When HfCo2Cu in P4/mmm is calculated with DFT (r2SCAN), the lattice constant a is 3.825 Å, the lattice constant c is 3.508 Å, the density is 11.64 g/cm³ and the mean distance to the nearest neighbour is 2.595 Å. We ran DFT (r2SCAN) on Sr2LuWO6 in C2/m and found that its lattice constant a is 9.939 Å, its lattice constant b is 5.764 Å, its lattice constant c is 5.810 Å, its density is 7.700 g/cm³, its mean distance to the nearest neighbour is 2.099 Å and its β of the conventional cell is 125.3 °. When indium in I4/mmm is calculated with DFT (PBEsol), the lattice constant a is 3.190 Å, the lattice constant c is 5.025 Å, the density is 7.458 g/cm³ and the mean distance to the nearest neighbour is 3.190 Å. Experiment gives In (I4/mmm) a = 4.598 Å (tetragonal, 298 K, face-centred cell) and a density of 7.31 g/cm³ (face-centred tetragonal, 293 K). When MnFeInGa in Pmmm (-1% biaxial strain in the (010) plane) is calculated with DFT (r2SCAN), the lattice constant a is 3.864 Å, the lattice constant b is 3.921 Å, the lattice constant c is 4.051 Å, the density is 7.989 g/cm³, the mean distance to the nearest neighbour is 2.753 Å and the shortest distance from In to its first shell of neighbours is 2.753 Å.